{"formula": "bare zinc-blende ZnS(110)", "case": "Cl atom (bonded to 3 Zn of the surface) of reacted SiCl4 (split into Cl3Si (on S and Zn) and Cl (on Zn)), at a coverage of 0.82/nm²", "xc": "HSE06 ΔSCF on r2SCAN+rVV10 geometries", "remark": "its lab check passed, but had no case like this; other products may be lower", "Cl 2p3/2 core-level binding energy (CLBE, from the surface's pre-adsorption vacuum level, aligned to one measured peak) [eV]": 204.69}
{"formula": "[Pt(C₃H₄N₂)₂(H₂O)₂]²⁺ complex in water", "case": "square planar, singlet, ligand bound by 2 ring N, protonated at ring N ×2; ligand, in any protonation state: pyrazole", "xc": "B3LYP-D4/C-PCM with no outer waters", "largest harmonic wavenumber [cm^-1]": 3770}
{"formula": "amorphous InGaZnO_x (In/Ga/Zn molar ratio 2/3/1)", "case": "O atom (bonded to 3 Ga; 3.46 Å from the defect) at interstitial H (charge -1; as a hydroxyl; nearest metals Ga at 2.3 Å, Ga at 2.4 Å, In at 2.7 Å, In at 2.8 Å and In at 3.0 Å)", "xc": "r2SCAN", "remark": "not checked against measurements; a learned potential made the glass; metals trap two of the electrons, and in HSE06 such forms are almost never as stable as charge +1; includes a lasting rearrangement of the glass; without the cell's charged background, about 0.2 eV higher per unit of positive charge; with the core hole its sign may differ", "O 1s BE shift (initial state only) vs. mean O BE of the defect-free film [eV]": 0.23, "initial-state ΔBE(O 1s) vs. the same atom without the defect [eV]": 0.25}
{"formula": "Pd₂Si", "sg": "P-62m", "case": "structure type Fe₂P, tensile axis ∥ [2-1-10], other σ_ij = 0", "xc": "r2SCAN", "remark": "this method missed its lab check", "tensile σ_ideal (first true-stress peak) [GPa]": 7.29, "σ_ideal/E": 0.072}
{"formula": "C", "sg": "Fd-3m", "case": "substitutional Co dopant (CoC), charge 0, spin 1/2, about C2v symmetry, nucleus: C with 4 C at 1.54 to 1.55 Å, 2.99 Å from the atom with the most spin, mean of 4 alike", "xc": "DD-PBE0 on HSE06 geometries", "isotropic HFCC for ¹³C [MHz]": 4.87, "¹³C anisotropic hyperfine parameter b (A∥ = a + 2b) [MHz]": 0.80, "N↑ − N↓ in the atom's Voronoi cell [electrons]": 0.004}
{"formula": "interstitial H in amorphous In-W-O with an In/W atomic ratio of 14/1", "case": "averaged over sites", "xc": "HSE06 + transition-state theory with r2SCAN prefactors", "remark": "a learned potential made the glass; not checked against measurements; in r2SCAN it would probably ionise first at most sites", "log10 of the hop rate (s⁻¹) for the lowest-barrier H jump between metal atoms, charge state -1, 100 °C": 0.7, "log10 of the hop rate (s⁻¹) for the lowest-barrier H jump between metal atoms, charge state -1, 250 °C": 4.3, "log10 of the hop rate (s⁻¹) for the lowest-barrier H jump between metal atoms, charge state -1, 400 °C": 6.2}
{"formula": "the reaction Ru(acac)2(CO)2* + O* → Ru(CH3C(O)CHC(CH2)O)(acac)(CO)2* + OH* on Ru(10-15) precovered with 5.9 O per nm²", "case": "1.69 nm² cell, acac: acetylacetonate", "xc": "harmonic transition-state theory on r2SCAN+rVV10//rev-vdW-DF2", "remark": "the same calculation in rev-vdW-DF2 missed its lab check on clean surfaces' barriers; the layer rearranges into a higher form than its reference, and a lower one may exist; the search may have missed a lower arrangement of the layer; may be too fast, as any rise to the separated fragments isn't counted", "base-10 logarithm of the per-site forward rate constant in s⁻¹ at 200 °C and unit coverages": -2.2, "base-10 logarithm of the per-site forward rate constant in s⁻¹ at 300 °C and unit coverages": 0.4, "base-10 logarithm of the per-site forward rate constant in s⁻¹ at 400 °C and unit coverages": 2.3}
{"formula": "the reaction IrCp(CO)2* + O* → Ir(CO)2* + cyclo[CH(O)CHCHCHCH]* on Ir(100)", "xc": "rev-vdW-DF2", "remark": "a much lower path may exist", "length of the breaking Ir-C bond in the transition state [Å]": 2.74, "C-O bond length in the transition state (forming bond) [Å]": 2.03, "absolute value of the transition-state imaginary frequency, frozen slab [cm^-1]": 244, "net atomic Bader charges summed over the adsorbate in the transition state [e]": -0.77, "zero-point energy contribution to the forward activation barrier [eV]": -0.04}
{"formula": "rutile SnO₂", "sg": "P4₂/mnm", "case": "Hg incorporated on the Sn sublattice (HgSn), charge 0, spin 1, about D2h symmetry, nucleus: O with 2 Sn at 2.04 to 2.05 Å and 1 Hg at 2.17 Å, 2.17 Å from the atom with the most spin, mean of 4 alike", "xc": "HSE06", "isotropic hyperfine parameter a for ¹⁷O [MHz]": -29.3, "uniaxial hyperfine constant b of the oxygen-17 nucleus (A∥ = a + 2b) [MHz]": -20.7, "¹⁷O NQCC [MHz]": 8.71, "quadrupole asymmetry parameter": 0.45, "N↑ − N↓ in the atom's Voronoi cell [electrons]": 0.245, "N_s↑ − N_s↓ in the atom's PAW sphere [electrons]": 0.009}
{"formula": "interstitial H in amorphous In-Mg-O with an In/Mg atomic ratio of 5/1", "case": "S2 (145-atom structural model)", "xc": "r2SCAN + transition-state theory", "remark": "a learned potential made the glass; the activation energy is too high, to judge by measurements on In-Ga-Zn oxides", "effective activation energy of defect diffusion, charge state +1, 100 to 400 °C [eV]": 1.48, "log D_0 (base 10, D_0 in cm²/s) from the Arrhenius relation D = D_0 exp(-E_a/kT), q = +1, 100 to 400 °C": -0.9}
{"formula": "an O vacancy near the interface of amorphous Al2O3 on β-Ga2O3(-201)", "case": "1.0 Å into the amorphous Al2O3 from interface 2, total charge 0, reaction: the O vacancy + H2 → 2 H on its cations", "xc": "HSE06", "remark": "one path at one site in one model; not checked against measurements", "relative energy of the initial state (zero: separated neutral site and H₂ gas molecule) [eV]": 0.51, "saddle-point energy relative to the neutral site and H₂ at infinite separation [eV]": 1.58, "E_FS relative to neutral site + H₂(g) [eV]": -1.31}
{"formula": "amorphous indium gallium oxide with an atomic In:Ga ratio of 3:1", "case": "Ga atom (bonded to 5 O; 3.75 Å from the defect) at an O vacancy holding one H (charge +1; as H on metal; the missing O was bonded to 3 In and 1 Ga; nearest metals In at 2.0 Å, In at 2.1 Å, Ga at 2.1 Å, In at 2.7 Å and Ga at 3.7 Å)", "xc": "HSE06 on r2SCAN geometries", "remark": "such values missed their lab check; a learned potential made the glass", "C_Q(⁷¹Ga) [MHz]": 9.3}
{"formula": "Ti₂CN", "sg": "I4₁/amd", "case": "Ta diffusion by exchange with a vacancy, ordered-alloy cell, substitutional defect at Ti as a complex with a Ti monovacancy", "xc": "optB86b-vdW on r2SCAN geometries", "remark": "not checked against measurements; activation energies built on it missed their lab check", "migration energy along [100] [eV]": 4.86, "upper bound on the migration barrier for three-dimensional diffusion [eV]": 5.58, "highest saddle-point energy for solute jumps, relative to the most stable solute–vacancy pair [eV]": 4.86}
{"formula": "hydroxylated β-Ga₂O₃(010) with 5.8 terminal and 5.8 bridging OH/nm²", "case": "reaction O-Sn(iPr)(NMe2)2* + H2O → O-Sn(iPr)(NMe2)(OH)* + HNMe2 (co-reactant's ligand exchange; following O-H* + Sn(iPr)(NMe2)3 → O-Sn(iPr)(NMe2)2* + HNMe2; the grafted Sn is bonded to one O and two OH of the surface), A = 1.37 nm² per surface cell", "xc": "HSE06-D3(BJ)//r2SCAN+rVV10", "remark": "not checked against measurements; other bonds change too; the reference surface relaxed to a lower form", "reaction energy after desorption of the gaseous product, relative to the separated reactants [eV]": 0.23, "desorption energy of the gaseous product [eV]": 0.65}
{"formula": "monoclinic (P21/c) Hf0.5Zr0.5O2 with Al on 12.5% of the cation sites and Mo on 6.25% of the cation sites", "case": "stress-free, one quasi-random Hf13Zr13Al4Mo2O64 cell", "xc": "r2SCAN+rVV10", "remark": "not checked against measurements", "shortest cell edge in the pseudocubic setting [Å]": 5.071, "second-longest pseudocubic lattice parameter [Å]": 5.088, "longest edge of the pseudocubic cell [Å]": 5.320}
{"formula": "unfunctionalized (0001) face of hexagonal La₂O₃", "case": "F atom (bonded to Mo; one of 3 alike) of intact adsorbed MoF6, at a coverage of 0.83/nm²", "xc": "r2SCAN ΔSCF on r2SCAN+rVV10 geometries", "remark": "not checked against measurements; partly dissociated, with a bond stretched by over 18%; at best metastable, as a reacted form is lower; a bond of the surface opens", "initial-state component of the F 1s binding energy shift with respect to F bound to Mo in gaseous MoF₆ [eV]": -2.46}
{"formula": "monolayer boron phosphide on a polar monolayer of α-In2Se3-type Ga2S3", "case": "2×2 on √3×√3 cells, rotated by 30°, the polar layer strained to fit, the polar layer's dipole towards boron phosphide, which lies on its fourfold side", "xc": "HSE06-D3(BJ) on r2SCAN+rVV10 geometries", "remark": "not checked against measurements", "ΔV (vacuum above minus vacuum below) [V]": 1.608}
{"formula": "YF3(010) with one added YF3 unit", "case": "reaction YCl2* + F* + SiCl4(g) → YCl3* + SiFCl3(g) at the added Y atom (originally bonded to 6 F), 1.66 nm² cell", "xc": "r2SCAN+rVV10", "remark": "not checked against measurements; a state may be metastable", "reaction energy of ligand uptake [eV]": -0.28}
{"formula": "TiO₂:Sc,Cl (rutile, 1 Sc_Ti + 1 Cl_O in 16 f.u.)", "case": "most stable ordering identified (Cm), optimized at zero stress", "xc": "r2SCAN+rVV10", "remark": "not checked against measurements; the rutile cell can't hold a distortion that may lower it", "mean distance between titanium and its coordinating neighbours [Å]": 1.942, "shortest bond distance involving titanium [Å]": 1.782, "effective CN of Ti atoms": 5.5, "maximum deviation of titanium from its ideal crystallographic position [Å]": 0.42, "mean distance between scandium and its coordinating neighbours [Å]": 2.085, "shortest bond distance involving scandium [Å]": 2.056}
{"formula": "gas-phase abstraction Rh(EtCp)(chd) + Br → Rh(cyclo[C(CH2CH2)CHCHCHCH])(chd) + HBr", "case": "chd: 1,3-cyclohexadiene", "xc": "collision-limit rate theory on ωB97M-V//ωB97X-D3(BJ)", "remark": "not checked against measurements; no saddle was found, and the real rate may be far lower", "common logarithm of an upper bound on the high-pressure-limit reaction probability per collision at 100 °C": -7.3, "common logarithm of an upper bound on the high-pressure-limit reaction probability per collision at 200 °C": -5.3, "common logarithm of an upper bound on the high-pressure-limit reaction probability per collision at 300 °C": -4.0, "common logarithm of an upper bound on the high-pressure-limit reaction probability per collision at 400 °C": -3.1}
{"formula": "reaction HfCp2Cl2(g) + SiH4(g) → HfSi(s) + 2 CpH(g) + 2 HCl(g)", "xc": "r2SCAN+rVV10//rev-vdW-DF2", "remark": "this method missed its lab check, putting depositions too far uphill", "reaction energy (electronic) [eV]": 3.77, "Δ_rG at 200 °C, p_i = 1 bar for every gas [eV]": 2.36, "Δ_rG at 300 °C, p_i = 1 bar for every gas [eV]": 2.07, "Δ_rG at 400 °C, p_i = 1 bar for every gas [eV]": 1.78}
{"formula": "amorphous InGaZnO_x (In/Ga/Zn molar ratio 1/1/4)", "case": "O atom (bonded to 2 In and 2 Zn; 3.16 Å from the defect) at an O vacancy with one H 3.6 Å away (charge -1; as H on metal; the missing O was bonded to 2 In and 2 Zn; the metals nearest to the vacant site are In at 1.8 Å, In at 2.1 Å, Zn at 2.3 Å, Zn at 2.4 Å and In at 3.5 Å)", "xc": "r2SCAN", "remark": "such values missed their lab check; a learned potential made the glass; it may ionize in a larger cell; metals trap two of the electrons, and in HSE06 such forms are almost never as stable as charge +1", "¹⁷O quadrupolar coupling constant C_Q [MHz]": 2.67, "η (EFG)": 0.27}
{"formula": "(2×2) phase of fcc-site O on Pt(111) at 1/4 ML coverage", "case": "O atom (in C8H10O2Ru; bonded to C; the higher in binding energy of 2 such) of the adsorbed product of the step Ru(dmbd)(CO)3 → Ru(dmbd)(CO)2* + CO* (dmbd = 2,3-dimethylbutadiene), at a coverage of 0.94/nm²", "xc": "PBEsol ΔSCF on r2SCAN+rVV10 geometries", "remark": "not checked against measurements; the program warned about the relaxation's electronic state; the product may have lower forms", "ΔE_B(O 1s) with Φ of the adsorbate-free surface added, referenced to the O site bonded to C in gaseous Ru(2,3-dimethylbutadiene)(CO)₃ [eV]": -1.89}
{"formula": "hydroxylated MgO(111), with 13.1 bridging OH per nm²", "case": "C atom (bonded to 3 H and N; C-N 1.45 Å; one of 6 alike) of intact adsorbed Hf(NMe2)4, coverage 1.09 per nm²", "xc": "r2SCAN on r2SCAN+rVV10 geometries", "ground-state QTAIM charge of C [e]": 0.38, "Bader charge on core-ionised C, counting the hole's positive charge [e]": -0.74, "adsorbate's uptake of Bader electrons in response to core ionisation (overstates the charge transfer)": 0.10, "range (max − min) of C 1s shifts over like atoms in the initial-state approximation [eV]": 0.12}